## As1 Cs2 F6 K1 (space group Fm3̄m, #225)
DFT (r2SCAN) results
bulk modulus B0: 37 GPa